Computed values

With HSEsol, we obtain for a neutral O interstitial in Ti2In2N (R-3m) (35-atom cell) an electronic DOS in a window of about ±0.4 eV centered on the Fermi energy of 0.388 states/eV per atom. Calculations on a substitutional Se impurity at the O site (10-fold site) in alpha-USrO₄ (1 out of 16) with PBEsol yield a unit cell dimension a of 4.216 Å, a lattice parameter c of 17.72 Å, an average distance from the dopant site to its 10 nearest neighbors of 2.940 Å and a lattice volume change on a per-atom basis of 12.62 %. With revTPSS, we obtain for neutral interstitial H in monoclinic Zn₂MgSe₂Te (P2₁) (supercell of 24 atoms) (remark: doubtful) a net spin magnetisation per cell of 0.368 μ_B and a highest spin magnetic moment among all atomic sites of 0.067 μ_B. With r2SCAN, we obtain for a neutral missing Nb atom in rhombohedral ordered HfTa₀.₅Nb₀.₅C₂ (R-3m) (supercell of 32 atoms) an average outward displacement of the defect's nearest neighbors of 0.073 Å and a max. displacement of host atoms of 0.075 Å. Calculations on trigonal Zn₂SrF₆ (P-31m) with PBEsol yield a min. optical phonon freq. at Γ (imag. as negative) of 93.72 1/cm. Calculations on the tetragonal Al₂Au₂Zr (100) surface (P4/nmm) (film thickness 4.1 Å) with PBEsol yield a surface energy σ of 1.38 J m-2. With HSE06, we obtain for the tetragonal FeCuCa₂O₃S (100) surface (P4/nmm) (film thickness 7.5 Å) a net spin moment of 0.62 Bohr magnetons per atom. Calculations on W3Mo2GeSi9 (Fmm2) with r2SCAN yield a unit cell dimension a of 4.555 Å, a lattice constant b of 22.76 Å and a lattice parameter c of 7.845 Å. Calculations on a substitutional Lu impurity at the Ru site in TiSi2-type Al₂Ru (1 out of 8) with PBEsol+DMFT yield a maximum dynamically screened moment of a d shell in the paramagnetic state of 0.068 μ_B and a maximum equal-time d-shell moment of 1.431 μ_B. Calculations on orthorhombic ordered Zr₂Al₀.₅In₀.₅ (Amm2) with r2SCAN yield a bulk modulus B0 of 106 GPa. With HSE06, we obtain for hexagonal VScB₄ (P6/mmm) (remark: doubtful: it includes the strain energy of another functional's geometry) a formation energy per atom of -0.90 eV per atom. With BLYP, we obtain for the L12 Al₃Ti (111) surface (film thickness 6.8 Å) (remark: doubtful: it includes the strain energy of another functional's geometry) a surface energy σ of 0.50 J m-2. With r2SCAN, we obtain for P substituting for O (site 2 of 4) in Ti3SnO8 (P2) (1 in 16) a unit cell dimension a of 4.567 Å, a lattice constant b of 5.816 Å, a lattice parameter c of 5.123 Å, an average distance from the dopant site to its 3 nearest neighbors of 2.161 Å and a lattice volume change on a per-atom basis of 6.212 %. With r2SCAN+SOC, we obtain for the (101) surface of Tl2SeI4 (I4/mmm) (5.9 Å film) a theoretical band gap Eg of 1.65 eV. With r2SCAN, we obtain for the orthorhombic AlIrO₄ (100) surface (Cmmm) (film thickness 12.4 Å) a surface energy σ of 2.51 J m-2. With HISS, we obtain for the tetragonal GaVHf (100) surface (P4/nmm) (film thickness 3.7 Å) a work function of 3.77 eV. Calculations on CaPt2GeSi (P4/nmm) with vdW-DF3-opt2 (remark: doubtful: it includes the strain energy of another functional's geometry) yield a formation energy per atom of -0.87 eV per atom. Calculations on neutral antisite Ti on the Ir sublattice in trigonal IrTiSi (P31m) (supercell of 27 atoms) with BEEF-vdW (remark: doubtful: the average over energy may be far from the value at the Fermi level itself, and can even change the other way) yield an electronic DOS in a window of about ±0.4 eV centered on the Fermi energy of 0.639 states/eV per atom. Calculations on monoclinic IrNaRb₂Br₆ (C2/m) with PET-MAD-S 1.6 (machine-learned potential) yield a V/N of 33.0 Å³/atom. With SevenNet-l3i5 (machine-learned potential), we obtain for the rhombohedral HoOF (0001) surface (film thickness 18.8 Å) a surface energy σ of 1.06 J m-2. With PBEsol+U, we obtain for the monoclinic CrSc₂F₈ (110) surface (C2/m) (film thickness 10.2 Å) a highest spin magnetic moment among all atomic sites of 3.726 μ_B. Calculations on the tetragonal MoSc₂O₆ (001) surface (P4₂/mnm) (film thickness 18.5 Å) with WC yield a conduction band minimum below the vacuum level of 2.43 eV. With LDA, we obtain for the tetragonal Hf₂Ge (101) surface (I4/mcm) (film thickness 4.1 Å) a work function of 3.75 eV. With r2SCAN, we obtain for the cubic GaCuPdIr (110) surface (F-43m) (film thickness 10.6 Å) a surface energy σ of 1.77 J m-2.